First-principles data

* cubic pyrochlore scandium digermanate: r2SCAN formation energy -2.77 eV per atom
* Hf4Zr2PbSnB10 [P3m1]: r2SCAN formation energy -0.90 eV per atom
* Sr5Bi3O [I4/mcm]: r2SCAN+rVV10 formation energy -1.56 eV per atom
* Lu4Hf3S12 [P-3]: r2SCAN+D4 formation energy -2.03 eV per atom
* Lu6Ir7Ga16 [Fm-3m]: r2SCAN formation energy -0.70 eV per atom
* Cu2MoTe4 [I-43m]: r2SCAN formation energy -0.11 eV per atom
* Ge2TeSe [P21/m]: optB86b-vdW formation energy -0.15 eV per atom
* NaTi7V7O24(SO4) [P1]: HSE06 formation energy -2.76 eV per atom
* CsSc2Se3 [P-3m1]: r2SCAN formation energy -1.83 eV per atom
* Mg13Cu15Be5 [Cm]: r2SCAN formation energy -0.09 eV per atom
* manganic oxide [P-31c]: r2SCAN+U formation energy -1.97 eV per atom [measured: Mn2O3 (cubic, Ia-3): formation enthalpy = -959 kJ/mol]
* K2(HCO3)F·H2O [P21/m]: r2SCAN+rVV10 formation energy -1.75 eV per atom